DFT results

compound & space group & method & result & measured \\
\hline
ordered Mg0.25Zn0.75Te0.5S0.25Se0.25 & Amm2, no. 38 & PBEsol & ΔEf -0.66 eV/atom & - \\
iron platinum (FePt) & Amm2, no. 38 & AM05 & electronic density of states near the Fermi level (within about 0.2 eV) 0.872 states/eV per atom; spin polarisation in the vicinity of the Fermi level -61.26 %; max. atomic spin moment ms 2.936 μB & FePt (chemically ordered): ordered moment 2.8 μB (for Fe, neutron diffraction) \\
ordered AlSnSe0.5S1.5 & Fmm2, no. 42 & AM05 & cell volume per atom 23.9 Å^3/atom & - \\
ordered Ga2Te1.5Se1.5 & P1, no. 1 & OFR2 & excess enthalpy over a mechanical mixture of Cc Ga2Se3 and Cc Ga2Te3 4.722 meV per atom & - \\
In4AlSb3P2 & Cm & r2SCAN & electron effective mass m* 0.05 mₑ & - \\
dinickel boride (Ni2B) & C2/m, no. 12 & SevenNet-0 (machine-learned potential) & ΔEf -0.31 eV/atom & Ni2B (tetragonal, I4/mcm): formation enthalpy -63.8 kJ/mol (298 K) \\
ordered PbS0.25Se0.5Te0.25 & R3m, no. 160 & r2SCAN & cell length a 4.395 Å; length of lattice vector c 43.01 Å; ρ_calc 7.936 g cm⁻³; nearest-neighbor distance averaged over all atoms 3.077 Å & - \\
ordered Zr0.5Hf0.5Ru & P4/mmm, no. 123 & HSE06 & electronic density of states near the Fermi level (within about 0.2 eV) 0.140 states/eV per atom & - \\